Simulation summary

1. Ge1 Ni2 Pt2 Si1 (P4mm, tetragonal), neutral antisite Ni on the Si sublattice, 24-atom cell, from the pure elements: r2SCAN energy of formation 2.45 eV
2. Sc2Zr3Zn2 (R3m), neutral Zn vacancy (next to 6 Sc, 3 Zn and 2 Zr), 28-atom cell, from the pure elements: PET-OMAD-S (machine-learned potential) energy of formation 1.68 eV
3. Cr1 Hf2 Rh1 (P4/mmm, tetragonal), neutral Cr-site vacancy, 32-atom cell, from the pure elements: r2SCAN+rVV10 energy of formation 1.30 eV
4. Al4 Ba2 Ga1 Si3 (P-4m2, tetragonal), neutral Ba-site vacancy, 30-atom cell, from the pure elements: r2SCAN+SOC (remark: doubtful: it includes the strain energy of another functional's geometry) energy of formation 2.38 eV
5. Br4 Cs2 F2 Ta1 (C2/m, monoclinic), neutral Ta interstitial, 36-atom cell, from the pure elements: r2SCAN energy of formation 3.23 eV
6. Ag12 Al1 Mg3 (P4/mmm, tetragonal), neutral antisite Mg on the Ag sublattice (site 4 of 5), 32-atom cell, from the pure elements: r2SCAN energy of formation -0.05 eV
7. P4 Re3 (P-1, triclinic), neutral Re-site vacancy (6-fold site), 35-atom cell, Re-rich: r2SCAN+SOC (remark: doubtful: it includes the strain energy of another functional's geometry) energy of formation 1.83 eV
8. Al2 Co3 Fe1 (P4/mmm, tetragonal), neutral Fe-site vacancy, 24-atom cell, from the pure elements: PET-OMat-S (machine-learned potential) energy of formation 2.28 eV
9. Ag4 Al1 Zn2 (Cmmm, orthorhombic), neutral Ag-site vacancy (10-fold site), 28-atom cell, from the pure elements: PBEsol energy of formation 0.78 eV
10. rhodium trifluoride (Fd-3m, cubic), neutral Rh-site vacancy, 32-atom cell, F-rich: HSE06 (remark: doubtful: it includes the strain energy of another functional's geometry) energy of formation -0.18 eV
11. Ga1 In7 Se6 Te2 (P3m1, trigonal), neutral antisite Ga on the Se sublattice (site 6 of 6), 48-atom cell, from the pure elements: r2SCAN+D3(BJ) energy of formation 3.23 eV
12. Ir1 Pd1 Ti6 (Pm-3, cubic), neutral Pd-site vacancy, 32-atom cell, from the pure elements: rev-vdW-DF2 (remark: doubtful: it includes the strain energy of another functional's geometry) energy of formation 4.26 eV
13. Mo1 Se10 Ta3 V1 (R3m, rhombohedral), neutral antisite Mo on the Se sublattice (site 9 of 10), 45-atom cell, from the pure elements: r2SCAN+rVV10 energy of formation 3.98 eV
14. Ca2 Lu1 O6 Sb1 (R-3, rhombohedral), neutral O-site vacancy, 40-atom cell, from the pure elements: r2SCAN energy of formation 4.43 eV
15. Ba3 Nb2 O9 Ti1 (P-3m1, trigonal), neutral Ba-site vacancy (site 1 of 2), 30-atom cell, from the pure elements: LDA (remark: doubtful: it includes the strain energy of another functional's geometry) energy of formation 4.41 eV
16. Ba3Pt7Sn2 (C2/m), neutral C interstitial, 36-atom cell, from the pure elements: r2SCAN+SOC (remark: doubtful: it includes the strain energy of another functional's geometry) energy of formation 1.47 eV